Simulation summary

r2SCAN + SOC run on Ag2HgSe3SiTe (Cm), electrons in the conduction band (remark: The undoped crystal's own electrons and holes change the coefficient by 10 μV/K or more up to 10¹⁸ per cm³ at 600 K and up to 10¹⁹ at 900 K, and the second set's often at heavier doping and lower temperature too. Those values hang on the gap, and on giving electrons and holes the same relaxation time. r2SCAN usually makes a gap too narrow. HSE06 gives these bands a gap of 0.81 eV) finished: maximum power factor per unit relaxation time (PF/τ) at 300 K = 4.1 ×10¹⁰ W/(m K² s), maximum power factor per unit relaxation time (PF/τ) at 600 K = 14 ×10¹⁰ W/(m K² s), maximum power factor per unit relaxation time (PF/τ) at 900 K = 26 ×10¹⁰ W/(m K² s)